a mean-field microkinetic model on rev-vdW-DF2 (worse than guessing on published processes) predicts that the Ru(CH2CHCHCH2)(PhEt)/purge/H2/purge sequence for thermal Ru ALD on Ru(10-15) (doses: 10 Pa for 2 s then 100 Pa for 10 s, with 5 s purges, PhEt: ethylbenzene) (remark: this model missed its lab check; every site acts as a step edge in the model; the precursor already loosens a ligand as it lands; the model has no sink for the precursor's carbon, so any that stays limits growth; self-limited growth, with solid C favoured) has a net growth per cycle (GPC) of Ru at 300 °C of 0.32 atoms/nm² and a net growth per cycle (GPC) of Ru at 400 °C of 0.26 atoms/nm².